According to r2SCAN, the (101̄2) surface of trigonal Ba₆Pt₂Zn intermetallic (space group #162) has a γ_surf of 0.41 J/m². At the a fit to the RPA's screening (on r2SCAN's bands) level, tetragonal Cd₅OS₄ (space group #82) shows a reciprocal screening length of 1.24 Å⁻¹.